{"compound": "C28H26Si2", "space_group": "P-1", "method": "r2SCAN+rVV10", "hole mass (at 16° from a) [m_e]": 3.7, "hole mass (at 20° from the normal to the ac plane) [m_e]": 9.8}
{"compound": "Pb2ThF8", "space_group": "C2/m", "method": "r2SCAN shifted to the HSE06 gap + SOC", "refractive index at 589 nm (nearly perpendicular to the bc plane)": 1.79, "refractive index at 589 nm (along b)": 1.80, "refractive index at 589 nm (at 4° from c)": 1.81}
{"compound": "TiNbVMo", "space_group": "F-43m", "method": "r2SCAN", "states at the Fermi level [per eV per atom]": 0.84}
{"compound": "Ca2Pd5Al2Sn", "space_group": "P4/mbm", "system": "119Sn Mössbauer spectroscopy", "method": "r2SCAN", "isomer shift against CaSnO3 or SnO2 (Sn) [mm/s]": 1.74, "quadrupole splitting (Sn) [mm/s]": -0.64, "field gradient Vzz (Sn) [×10²¹ V/m²]": 7.70, "field gradient's asymmetry (Sn)": 0.00}
{"compound": "K2NaH2IO6·4H2O", "space_group": "P-1", "method": "r2SCAN+rVV10", "electrons per atom (filled shells, K 3p)": 6.0, "band centre from the valence band top (filled shells, K 3p) [eV]": -11.35, "electrons per atom (filled shells, H 1s)": 0.4, "band centre from the valence band top (filled shells, H 1s) [eV]": -6.50, "electrons per atom (filled shells, I 5p)": 1.5, "band centre from the valence band top (filled shells, I 5p) [eV]": -5.79}
{"compound": "C8H12NO5PS2", "space_group": "P2_1/m", "method": "r2SCAN+rVV10", "electron density of states mass [m_e]": 9.3, "effective density of conduction states at 300 K [per cm³]": 7.1e+20, "distance to the next conduction band [eV]": 0.00, "hole mass [m_e]": 11, "hole density of states mass [m_e]": 12, "effective density of valence states at 300 K [per cm³]": 1e+21}
{"compound": "Zr3TiF15", "space_group": "C2/c", "method": "r2SCAN+U", "electrons per atom (filled shells, Zr 4d)": 1.4, "band centre from the valence band top (filled shells, Zr 4d) [eV]": -7.45, "electrons per atom (filled shells, Ti 3d)": 1.9, "band centre from the valence band top (filled shells, Ti 3d) [eV]": -3.42, "electrons per atom (filled shells, F 2p)": 5.6, "band centre from the valence band top (filled shells, F 2p) [eV]": -5.88}
{"compound": "KCu4Se3", "space_group": "P4/mmm", "method": "r2SCAN", "interband ε2 (0.5 eV)": 16, "interband ε2 (0.75 eV)": 3.6, "interband ε2 (1 eV)": 2.3, "interband ε2 (1.25 eV)": 1.7, "interband ε2 (1.5 eV)": 1.2, "interband ε2 (2 eV)": 1.9}
{"compound": "Ba2HfOS3", "space_group": "Immm", "method": "r2SCAN", "energy above hull [meV/atom]": 53, "cohesive energy [eV/atom]": 5.75, "density [g/cm³]": 5.53, "formation energy with spin-orbit coupling [eV/atom]": -2.587}
{"compound": "SrAu3Ge3", "space_group": "P2_1/m", "method": "r2SCAN", "volume [Å³ per atom]": 23.6}
{"compound": "Ba3Ge2P4", "space_group": "C2/c", "method": "r2SCAN+rVV10", "bulk over shear modulus": 1.70, "longitudinal sound speed [km/s]": 4.32, "transverse sound speed [km/s]": 2.48, "mean sound speed [km/s]": 2.75, "Debye temperature [K]": 266, "minimum lattice thermal conductivity [W/(m K)]": 0.55}
{"compound": "ordered Hf0.5Zr0.5Cu2Al", "space_group": "P-6m2", "method": "r2SCAN", "interband ε2 (0.5 eV)": 15, "interband ε2 (0.75 eV)": 18, "interband ε2 (1 eV)": 18, "interband ε2 (1.25 eV)": 20, "interband ε2 (1.5 eV)": 22, "interband ε2 (2 eV)": 21}
{"compound": "CaPd10P3", "space_group": "Fm-3m", "method": "r2SCAN", "unscreened plasma energy of free electrons [eV]": 2.17, "lowest plasmon [eV]": 16.76, "plasmonic quality −ε1/ε2 at 633 nm": 0.33, "sunlight absorbed by an opaque piece [%]": 43, "daylight through a 10 nm film [%]": 32, "mean interband ε2 from 800 to 2500 nm": 42}
{"compound": "SrSb5", "space_group": "C2/m", "method": "r2SCAN+rVV10", "interband ε2 (3 eV)": 9.3, "interband ε2 (5 eV)": 6.3}
{"compound": "SrMg2Ga2N4", "space_group": "Cm", "method": "r2SCAN + SOC", "valence spin splitting [meV]": 0.00, "conduction spin splitting [meV]": 0.00}
{"compound": "Mn2Ni9Al", "space_group": "P4/mmm", "method": "r2SCAN", "nearest neighbours (Ni–Al) [Å]": 2.49, "nearest neighbours (Ni–Ni) [Å]": 2.49, "nearest neighbours (Mn–Ni) [Å]": 2.51}
{"compound": "monoclinic Gd2MoO6", "method": "r2SCAN", "elastic constant (C46) [GPa]": 8.8}
{"compound": "Ag2InBSe4", "space_group": "I-4", "method": "r2SCAN + SOC", "valence spin splitting [meV]": 18, "conduction spin splitting [meV]": 0.00}
{"compound": "Li2Au4AlSn", "space_group": "R-3m", "method": "r2SCAN", "absorption of a small sphere in water (400 to 700 nm) [μm²/μm³]": 12, "absorption of a small sphere in water (700 to 1350 nm) [μm²/μm³]": 3.2}
{"compound": "K2Cr(CO3)(PO4)", "space_group": "P2_1/m", "method": "HSE06", "calculated band gap [eV]": 4.73}
{"compound": "CuNiPtO4", "space_group": "Imma", "method": "r2SCAN+U", "energy of formation [eV per atom]": -0.87}
{"compound": "CuAg2Au", "space_group": "I4/mmm", "method": "r2SCAN", "absorption of a small sphere in water (400 to 700 nm) [μm²/μm³]": 35, "absorption of a small sphere in water (700 to 1350 nm) [μm²/μm³]": 0.76}
{"compound": "vacancy-ordered double perovskite Cs2SnI6", "method": "r2SCAN+rVV10", "energy above hull [meV/atom]": 0.0, "cohesive energy [eV/atom]": 2.61, "density [g/cm³]": 4.86, "formation energy with spin-orbit coupling [eV/atom]": -1.075}
{"compound": "NaScVCl6", "space_group": "P-31c", "method": "r2SCAN+U", "effective density of valence states at 300 K [per cm³]": 2e+21, "distance to the next valence band of its spin [eV]": 0.00, "distance to the valence top of the other spin [eV]": 2.24}